{"compound": "O vacancy near the interface of orthorhombic Hf₀.₅Zr₀.₅O₂(100) on amorphous SiO₂", "system": "at a depth of 3.0 Å in orthorhombic Hf₀.₅Zr₀.₅O₂, measured from interface 1", "method": "HISS", "remark": "one site in one model; the same calculation in HSE06 missed its lab check", "thermodynamic transition level (+1/0) with respect to the valence band maximum of orthorhombic Hf₀.₅Zr₀.₅O₂ [eV]": 4.85, "thermodynamic transition level (0/-1) with respect to the valence band maximum of orthorhombic Hf₀.₅Zr₀.₅O₂ [eV]": 5.81, "thermodynamic transition level (-1/-2) with respect to the valence band maximum of orthorhombic Hf₀.₅Zr₀.₅O₂ [eV]": 6.08}